DFT results

Calculations on P in place of Si at the interface of PdSi(001) on Si(111) (1.3×10¹⁴ per cm²) with r2SCAN (remark: a nearly equal site gives another shift; an idealized interface; this method failed its lab check) yield a shift of the electron barrier (doped less clean) of 0.04 eV. With r2SCAN, we obtain for Si(001)/Er3Si5(11-21) heterointerface with P atoms occupying Si sites (0.42×10¹⁴ atoms/cm²) (remark: an idealized interface; this method failed its lab check) a shift of the electron barrier (doped less clean) of -0.01 eV. With HSE06, we obtain for Mg in place of Ga at the interface of NiAl(001) on GaAs(001) (1.56×10¹⁴ per cm²) (remark: a coarse k-mesh; a lone dopant may differ; an idealized interface; the same calculation in r2SCAN failed its lab check on Si and Ge) a shift of the electron barrier (doped less clean) of 0.09 eV. With HSE06, we obtain for Si-site Se at the interface of TiSi2(010) (C54 structure) with silicon (001) (1.35×10¹⁴ atoms/cm²) (remark: an idealized interface; the same calculation in r2SCAN failed its lab check) a shift of the electron barrier (doped less clean) of -0.02 eV. Calculations on substitutional Te on the Ge/Si site at the CoSi2(001)/Si0.5Ge0.5(001) interface (1.62×10¹⁴ atoms/cm²) with HSE06 (remark: a lone dopant may differ; an idealized interface; the same calculation in r2SCAN failed its lab check) yield a shift of the electron barrier (doped less clean) of -0.12 eV. Calculations on Si→C substitution at the TiN(001)/Si(001) junction interface (1.35×10¹⁴ atoms/cm²) with HSE06 (remark: a coarse k-mesh; an idealized interface; the same calculation in r2SCAN failed its lab check) yield a shift of the electron barrier (doped less clean) of -0.18 eV. Calculations on substitutional Si on the Ga site at the As-terminated ErAs(001)/GaAs(001) interface (1.56×10¹⁴ atoms/cm²) with r2SCAN (remark: a nearly equal site gives another shift; the Fermi level reaches a band edge; a lone dopant may differ; an idealized interface; this method failed its lab check on Si and Ge) yield a shift of the electron barrier (doped less clean) of -0.51 eV. Calculations on Bi_Si substitutional impurity at the CoSi2(001)∥Si(001) interface, sevenfold-coordinated variant (1.69×10¹⁴ atoms/cm²) with HSE06 (remark: an idealized interface; the same calculation in r2SCAN failed its lab check) yield a shift of the electron barrier (doped less clean) of -0.49 eV. With HSE06, we obtain for Zn in place of Ga at the interface of Au(001) on GaAs(001) (1.56×10¹⁴ per cm²) (remark: a coarse k-mesh; an idealized interface; the same calculation in r2SCAN failed its lab check on Si and Ge) a shift of the electron barrier (doped less clean) of 0.08 eV. With r2SCAN, we obtain for substitutional S on the Si site at the C49-TiSi2(021)/Si(110) interface (1.19×10¹⁴ atoms/cm²) (remark: another sort of site lies lower; an idealized interface; this method failed its lab check) a shift of the electron barrier (doped less clean) of -0.01 eV. With HSE06, we obtain for fluorine on an interstitial interface site of a NiGe(212) film on Ge(001) (1.55×10¹⁴ atoms/cm²) (remark: another sort of site lies lower; a coarse k-mesh; an idealized interface; the same calculation in r2SCAN failed its lab check) a shift of the electron barrier (doped less clean) of 0.03 eV. With r2SCAN, we obtain for interstitial F at the TiC(111)/4H-SiC(000-1) interface (0.76×10¹⁴ atoms/cm²) (remark: an idealized interface; this method failed its lab check on Si and Ge) a shift of the electron barrier (doped less clean) of 0.18 eV. With r2SCAN, we obtain for Pd/GaAs junction, Pd(001) on GaAs(001), with Te_As at the interface (1.56×10¹⁴ atoms/cm²) (remark: a lone dopant may differ; an idealized interface; this method failed its lab check on Si and Ge) a shift of the electron barrier (doped less clean) of -0.11 eV. With r2SCAN, we obtain for chlorine on an interstitial interface site of a NiSi(212) film on Si(001) (0.56×10¹⁴ atoms/cm²) (remark: another sort of site lies lower; an idealized interface; this method failed its lab check) a shift of the electron barrier (doped less clean) of -0.07 eV. Calculations on Si(111)/Ti5Si3(0001) heterointerface with N atoms occupying Si sites (0.49×10¹⁴ atoms/cm²) with r2SCAN (remark: another sort of site lies lower; an idealized interface; this method failed its lab check) yield a shift of the electron barrier (doped less clean) of -0.02 eV. With r2SCAN, we obtain for Al substituting for Si at the Ti(0001)/4H-SiC(0001) interface (0.76×10¹⁴ atoms/cm²) (remark: an idealized interface; this method failed its lab check on Si and Ge) a shift of the electron barrier (doped less clean) of 0.32 eV. With HSE06, we obtain for Si(110)/MoSi2(001) heterointerface with Al atoms occupying Si sites (1.59×10¹⁴ atoms/cm²) (remark: an idealized interface; the same calculation in r2SCAN failed its lab check) a shift of the electron barrier (doped less clean) of -0.02 eV. With r2SCAN, we obtain for P substituting for Si at the Al(001)/Si(001) interface (0.42×10¹⁴ atoms/cm²) (remark: an idealized interface; this method failed its lab check) a shift of the electron barrier (doped less clean) of -0.02 eV. With r2SCAN, we obtain for Si(001)/WSi2(110) heterointerface with S atoms occupying Si sites (1.12×10¹⁴ atoms/cm²) (remark: an idealized interface; this method failed its lab check) a shift of the electron barrier (doped less clean) of 0.12 eV. Calculations on NiGe(010)/Ge(001) junction with Ti replacing Ni at the interface (0.78×10¹⁴ atoms/cm²) with r2SCAN (remark: the Fermi level reaches a band edge; an idealized interface; this method failed its lab check) yield a shift of the electron barrier (doped less clean) of -0.01 eV. With r2SCAN, we obtain for O in an interstitial site at the interface between PtSi(110) and the Si0.5Ge0.5(111) substrate (1.25×10¹⁴ atoms/cm²) (remark: another sort of site lies lower; the Fermi level reaches a band edge; an idealized interface; this method failed its lab check) a shift of the electron barrier (doped less clean) of -0.02 eV. Calculations on Sb in place of As at the interface of TiN(001) on In0.5Ga0.5As(001) (1.44×10¹⁴ per cm²) with r2SCAN (remark: the Fermi level reaches a band edge; an idealized interface; this method failed its lab check on Si and Ge) yield a shift of the electron barrier (doped less clean) of 0.05 eV. With r2SCAN, we obtain for Si(001)/Ti5Si3(10-11) heterointerface with Bi atoms occupying Si sites (1.69×10¹⁴ atoms/cm²) (remark: another sort of site lies lower; a lone dopant may differ; an idealized interface; this method failed its lab check) a shift of the electron barrier (doped less clean) of 0.05 eV. Calculations on Si-site In at the interface of TiSi2(311) (C54 structure) with silicon (111) (1.3×10¹⁴ atoms/cm²) with r2SCAN (remark: an idealized interface; this method failed its lab check) yield a shift of the electron barrier (doped less clean) of 0.06 eV.